Calculated properties

Task: estimate the HSE06 hybrid DFT result for the nitrogen interstitial in ZnTe.
Answer: d_min(N–Zn), q = +1 1.92 angstrom, d_min(N–Zn), q = 0 1.94 angstrom, d_min(N–Zn), q = -1 1.88 angstrom and d_min(N–Zn), q = -3 1.94 angstrom